r2SCAN meta-GGA gives RbTl2NbO4 [Imm2] a formation energy of -1.93 eV/atom.

r2SCAN meta-GGA predicts that Zr5Sn3O [P63/mcm] has a formation energy of -1.14 eV/atom.

GGA-PBEsol gives Y2TiAl3 [R-3m] a formation energy of -0.45 eV/atom.

r2SCAN meta-GGA gives YNi4P2 [P42/mnm] a formation energy of -0.86 eV/atom.

r2SCAN meta-GGA predicts that HfZrO4 [P21] has a formation energy of -3.75 eV/atom.

r2SCAN meta-GGA predicts that Ag2MgGeS4 [I-42m] has a formation energy of -0.63 eV/atom.

r2SCAN meta-GGA gives HoTi2Ga4 [I4/mmm] a formation energy of -0.61 eV/atom.

r2SCAN meta-GGA predicts that ordered YMg0.75Zn0.25 [P4/mmm] has a formation energy of -0.18 eV/atom.

r2SCAN meta-GGA predicts that Fe8C [I4/mmm] has a formation energy of 0.05 eV/atom.

rev-vdW-DF2 predicts that InF3 (indium fluoride) [R-3c] has a formation energy of -2.57 eV/atom. When it is measured, the formation enthalpy is -1189.9 kJ/mol (298 K).

r2SCAN+rVV10 predicts that AgNb2Te4 [Pm] has a formation energy of -0.45 eV/atom.

r2SCAN+rVV10 predicts that BeHCl [Cmc21] has a formation energy of -0.90 eV/atom.

r2SCAN meta-GGA predicts that Pr3AsSe2 [P-3m1] has a formation energy of -2.04 eV/atom.

r2SCAN meta-GGA gives Ba3Fe3TaSi2O14 [P321] a formation energy of -2.76 eV/atom.

r2SCAN+rVV10 gives K5Bi2As2 [C2/m] a formation energy of -0.52 eV/atom.

r2SCAN meta-GGA predicts that PdAg3 [I4/mmm] has a formation energy of -0.07 eV/atom.